r2SCAN meta-GGA gives La2Yb2Se5S (space group Cm) a mean distance from S to its 2 nearest neighbours of 2.719 Å and a mean distance from Se to its 2 nearest neighbours of 2.786 Å. DFT (PBEsol) predicts that SrAu2SnSe3S (space group P1) has a mean distance from S to its 2 nearest neighbours of 2.384 Å. HSE06 hybrid DFT predicts that Fr4Mg2SeS3 (space group Cm) has a mean distance from S to its 2 nearest neighbours of 2.478 Å and a mean distance from Se to its 2 nearest neighbours of 2.619 Å. r2SCAN meta-GGA predicts that Sr2Cu3S2O3 (space group Imm2) has a mean distance from S to its 2 nearest neighbours of 2.200 Å. r2SCAN meta-GGA predicts that In2Ga2SeS3 (space group Fmm2) has a mean distance from S to its 2 nearest neighbours of 2.300 Å. r2SCAN+rVV10 gives Si4SeS (space group P-1) a mean distance from S to its 2 nearest neighbours of 2.177 Å. r2SCAN meta-GGA predicts that Sr2Si2S3O3 (space group Fmmm) has a mean distance from S to its 2 nearest neighbours of 2.392 Å. r2SCAN meta-GGA predicts that InGaSeS (space group Ima2) has a mean distance from S to its 2 nearest neighbours of 2.298 Å. HSE06 hybrid DFT gives Ca2Ti2S3O3 (space group Fmm2) a mean distance from S to its 2 nearest neighbours of 2.452 Å. HSE06 hybrid DFT gives Ba2Mg4Te5S (space group C2) a mean distance from S to its 2 nearest neighbours of 2.530 Å and a mean distance from Te to its 2 nearest neighbours of 2.823 Å.